We ran vdW-DF-C09 on Na2Zn2AsP (P-4m2) (remark: doubtful: it includes the strain energy of another functional's geometry) and found that its ΔEf is -0.2 eV per atom. When CrPb (P21) is calculated with DFT (r2SCAN), the ρ_calc is 9.548 g cm⁻³, the ⟨dNN⟩ is 2.896 Å, the unit-cell edge length a is 5.664 Å, the lattice parameter b is 5.607 Å, the cell parameter along the c axis is 5.678 Å and the angle between the a and c axes of the conventional cell is 90.00 degrees. We ran PBEsol+DMFT on Mn2GeSe4 (I-42m) and found that its maximum dynamically screened moment of a d shell in the paramagnetic state is 4.701 Bohr magnetons and its highest instantaneous on-site magnetic moment of the d electrons is 4.733 Bohr magnetons. When CaInGaTe4 (I-4) is calculated with DFT (LDA), the electron effective mass is 0.22 m_e. When CoNi2Pd (P4/mmm) ((001) plane strained biaxially by -1%) is calculated with DFT (PBEsol), the unit-cell edge length a is 2.537 Å, the cell parameter along the c axis is 7.107 Å, the ρ_calc is 10.26 g cm⁻³, the ⟨dNN⟩ is 2.457 Å, the minimum first-shell distance around Co is 2.430 Å and the longest Co–neighbour distance in the first coordination sphere is 2.537 Å. We ran DFT (LDA) on L12 TiRh3 (under biaxial strain of +3.6% in the (110) plane, other dimensions fixed) and found that its avg. Fermi velocity vF is 3.584 10⁵ m/s. When La7YO12 (Pm) ((001) plane strained biaxially by +1.6%) is calculated with hybrid DFT (HSE06), the calculated energy band gap is 3.9 eV. We ran hybrid DFT (HSE06) on Nb3Mo13 (Amm2) and found that its V/N is 16 Å^3/atom. When C8H16N2O8S2 (P-1) is calculated with DFT (LDA), the calculated energy band gap is 3.0 eV. We ran HSE06+D3 on ZrS2I2 (P-1) ((001) plane strained biaxially by +1%) and found that its V/N is 32 Å^3/atom. When CdHgBe2S4 (I-42m) is calculated with MACE-MPA-0 (machine-learned potential), the second-order elastic constant C44 is 33.54 GPa, the VRH Poisson's ratio is 0.303, the aggregate compressional wave velocity VP is 4.598 km s⁻¹, the polycrystalline shear wave velocity is 2.446 km s⁻¹ and the Debye temperature ΘD from the average sound velocity is 300.8 K. We ran hybrid DFT (HSE06) on Cd2InSbO6 (R3) (uniaxial [0001] strain of +1.5%) and found that its average transverse strain is -0.361 %.